DFT results

With mBEEF, we obtain for Ag2HgSnS2Te2 (C2) a theoretical HOMO-LUMO gap of 0.113 eV. With HSE, we obtain for nickel incorporated on the gold sublattice (Ni_Au) in AuAcAsH (P3m1, No. 156) (1 in 8) a theoretical HOMO-LUMO gap of 0.000 eV. Calculations on arsenic incorporated on the silicon sublattice (As_Si) (site 2 of 3) in ordered Sn₀.₀₆₂₅Ge₀.₇₅Si₀.₁₈₇₅ (P3m1, No. 156) (1 in 9) with r2SCAN+rVV10 yield a theoretical HOMO-LUMO gap of 0.000 eV. With PBEsol+D3, we obtain for a neutral vacant gallium site (Va_Ga) in GaAuMg₂Se₄ (I4̄2m, No. 121) (32-atom cell) a theoretical HOMO-LUMO gap of 0.000 eV. With SCAN+rVV10, we obtain for a neutral oxygen interstitial (Oᵢ) in Fe₂HfBa₃O₉ (P3̄m1, No. 164) (30-atom cell) a theoretical HOMO-LUMO gap of 0.000 eV. Calculations on a neutral silver-on-germanium antisite (Ag_Ge) in HgCuAgGeSe₄ (I4̄, No. 82) (32-atom cell) with r²SCAN yield a theoretical HOMO-LUMO gap of 0.000 eV. With HSE, we obtain for a neutral antimony-on-indium antisite (Sb_In) in Al₃InAs₂Sb₂ (R3m, No. 160) (32-atom cell) a theoretical HOMO-LUMO gap of 0.081 eV, a net spin magnetic moment per cell of 0.000 μB and a largest on-site spin moment of 0.000 μB. With rev-vdW-DF2, we obtain for Sn substituting for In in InSiTe3 (P-31m) (1 in 6) a theoretical HOMO-LUMO gap of 0.000 eV. With HSE, we obtain for antimony incorporated on the germanium sublattice (Sb_Ge) (site 2 of 5) in ordered Sn₀.₃₁₂₅Ge₀.₃₁₂₅Si₀.₃₇₅ (Cm, No. 8) (10% Sb) a theoretical HOMO-LUMO gap of 0.000 eV. With GGA-PBEsol, we obtain for cadmium incorporated on the indium sublattice (Cd_In) (next to 2 As and 2 P) in Ga₄In₂P₃As₃ (P1, No. 1) (1 in 4) a theoretical HOMO-LUMO gap of 0.000 eV. Calculations on calcium incorporated on the scandium sublattice (Ca_Sc) in RuSc₂LiO₆ (P2₁/c, No. 14) (1 in 8) with HSEsol (remark: not the ground state) yield a theoretical HOMO-LUMO gap of 0.968 eV, a net spin magnetic moment per cell of 11 μB and a largest on-site spin moment of 1.778 μB. With r²SCAN, we obtain for O substituting for N (next to 1 Al and 3 Ga) in Ga3AlN2P2 (P3m1) (1 in 8) a theoretical HOMO-LUMO gap of 0.000 eV. With DFT-LDA, we obtain for a neutral Sb-on-In antisite in InSbTe2 (P4/mmm) (32-atom cell) a theoretical HOMO-LUMO gap of 0.000 eV. Calculations on iodine incorporated on the selenium sublattice (I_Se) (site 5 of 5) in Pt₂Hf₃Se₁₀ (C2/m, No. 12) (5% I) with HSE06+D3(BJ) yield a theoretical HOMO-LUMO gap of 0.000 eV. With r2SCAN+rVV10, we obtain for molybdenum incorporated on the manganese sublattice (Mo_Mn) in β-Al₉Mn₃Si (1 in 6) a theoretical HOMO-LUMO gap of 0.000 eV. With HSE, we obtain for CsNa5Bi2 (P3m1) a theoretical HOMO-LUMO gap of 0.196 eV. Calculations on Bi substituting for Sn (next to 2 Si and 2 Sn) in Sn4Ge3Si5 (Pm) (1 in 8) with WC yield a theoretical HOMO-LUMO gap of 0.000 eV. Calculations on silver incorporated on the cadmium sublattice (Ag_Cd) in Zn₂Cd₃MgO₆ (R3, No. 146) (1 in 12) with GGA-PBEsol yield a theoretical HOMO-LUMO gap of 0.058 eV. With r²SCAN, we obtain for a neutral vacant silicon site (Va_Si) (next to 2 Ge and 2 Si) in ordered Si₀.₅Ge₀.₅ (R3, No. 146) (32-atom cell) a theoretical HOMO-LUMO gap of 0.000 eV. With r2SCAN+D3(BJ), we obtain for titanium incorporated on the silicon sublattice (Ti_Si) in hexagonal WSi₂ (P6₂22, No. 180) (1 in 18) a theoretical HOMO-LUMO gap of 0.000 eV. Calculations on palladium incorporated on the tin sublattice (Pd_Sn) in stannite-type SnCdCu₂Se₄ (1 in 4) with r2SCAN+D3(BJ)-ATM yield a theoretical HOMO-LUMO gap of 0.000 eV. With SCAN+rVV10, we obtain for bismuth incorporated on the rhenium sublattice (Bi_Re) in a sheet of ReOF₂ (1 in 8) a theoretical HOMO-LUMO gap of 0.245 eV. With HSE, we obtain for sulfur incorporated on the phosphorus sublattice (S_P) in RuAsP (P2/m, No. 10) (12.5% S) a theoretical HOMO-LUMO gap of 0.000 eV. Calculations on a neutral In vacancy (site 7 of 7) in In7GaAs5Sb3 (Pm) (32-atom cell) with SOGGA yield a theoretical HOMO-LUMO gap of 0.000 eV.